Computed values

When CaLa₂Zn₉ in R3̄m, rhombohedral is calculated with r²SCAN, the average imaginary part of the interband relative permittivity (800–2500 nm) is 52.